Calculated properties

tetragonal B3N (space group P-4m2) | r2SCAN meta-GGA | atomic volume: 6.7 A^3/atom
cubic K4HBr3 (space group Pm-3m) | r2SCAN+rVV10 | net spin moment: 0.00 μB per atom
LaScSe3 (space group Cmcm) | rev-vdW-DF2 | enthalpy of formation: -1.94 eV per atom
ThCo2H6 (space group P6/mmm) | r2SCAN meta-GGA | calculated density: 8.28 g/cm³ | cohesive energy per atom: 3.60 eV per atom | DOS at the Fermi level: 0.12 per eV per atom
orthorhombic BaZnF4 (space group Cmc21) | r2SCAN meta-GGA | calculated density: 5.21 g/cm³ | cohesive energy per atom: 4.58 eV per atom
rhombohedral CsNa2Cu3As2 (space group R-3m) | an independent-particle absorption spectrum (r2SCAN+rVV10, shifted to HSE06's gap) | birefringence Δn at 589 nm: 1.147 | real refractive index (589 nm): 4.06 | calculated absorption onset offset E_onset − E_g: 0.01 eV
10H-PbI2 | r2SCAN+rVV10 | calculated density: 6.01 g/cm³ | energy relative to competing phases: -732 meV atom⁻¹ | cohesive energy per atom: 2.74 eV per atom; vs observed: PbI2 (P-3m1): cohesive energy 1.97 eV per atom; PbI2 (hexagonal, P-3m1): density 6160 kg/m³ (298 K)
triclinic NaZnP7 (space group P1) | r2SCAN+rVV10 | net spin moment: 0.00 μB per atom
tetragonal ThNBr (space group P4/nmm) | r2SCAN+rVV10 | atomic volume: 21.2 A^3/atom
orthorhombic SnClF (space group Pnma) | HSE06 hybrid DFT | calculated band-gap energy: 3.84 eV
orthorhombic Zr3NiO (space group Cmcm) | PBEsol, quasi-harmonic to first order | average linear thermal expansion coefficient from 300 to 1000 K calculated with PBEsol: 8.9 ppm/°C | α_L (directional mean, 300 K, PBEsol): 8.1 ppm/°C | GGA-PBEsol mean Grüneisen coefficient at room temperature: 1.62
NaMo6S8 (space group P-1) | r2SCAN meta-GGA | transport spin polarization (negative if minority spins dominate): 0.0 % | ω_p,min over all directions: 0.88 eV | ħω_p (largest principal component): 1.68 eV | ρλ product: 55.7 10⁻¹⁶ Ω m² | resistivity–mean free path product along the most favorable axis: 35.4 10⁻¹⁶ Ω m² | resistivity scaling figure of merit ρ_0 × λ (worst axis): 98.4 10⁻¹⁶ Ω m²